Within B3PW91, ordered Cs0.5Rb0.5Br (No. 164) is found to have a calculated band gap of 6.07 eV. Au3Br2I (I4/mmm) was studied in GGA-PBEsol, where its calculated band gap equals 0.00 eV. Li5BiO (F-43m) (at 2 GPa) was studied in HSE06@PBE, where its calculated band gap equals 0.97 eV. Within HSE, CuF (P63mc) is found to have a calculated band gap of 1.61 eV. MnFe3PdNi3 (P4mm) (+1% uniaxial strain along [110], other dimensions held) was studied in GGA-PBE, where its calculated band gap equals 0.00 eV. A sheet of GeSb2Te4 was studied in HSE06@PBE, where its calculated band gap equals 0.76 eV. Within r²SCAN, γ′-Ni3Al (Pm-3m) (at 16 GPa) is found to have a calculated band gap of 0.00 eV. When Ni3Al (Cu3Au type, Pm-3m) at ambient pressure is measured, the band gap is 0 eV (a metal, no gap). Within HSE06@PBE, PbAl2ZrO6 (No. 121) (external pressure of 5 GPa) is found to have a calculated band gap of 3.18 eV. Within GGA-PBEsol, ZrWC2 (P-6m2) (+1% biaxial strain in the (0001) plane) is found to have a calculated band gap of 0.00 eV. Within GGA-PBEsol, KCu3MnS4 (No. 215) (under biaxial strain of +1.5% in the (001) plane) is found to have a calculated band gap of 0.00 eV. Within r²SCAN, ordered Mg0.5Zn0.5S0.25Te0.75 (No. 6) (under biaxial strain of +1.6% in the (001) plane) is found to have a calculated band gap of 1.07 eV. ZnSiO3 (Ibam) (+1.2% uniaxial strain along [001]) was studied in HSE06@PBE, where its calculated band gap equals 5.25 eV. PtNi3GeSi (No. 156) was studied in r²SCAN, where its calculated band gap equals 0.00 eV. Within PBE0@PBE, a sheet of BiSbSe2Te (biaxially strained in plane by -2%) is found to have a calculated band gap of 2.03 eV. 27R-SiC (No. 160) (under uniaxial strain of +1.2% in the [1-100] direction) was studied in GGA-PBEsol, where its calculated band gap equals 1.82 eV. Experiment gives unstrained SiC (4H, P63mc) a band gap of 3.26 eV (300 K). BaPbTi2O6 (No. 25) (fixed BaPbSn2O6 cell) was studied in r²SCAN, where its calculated band gap equals 2.18 eV.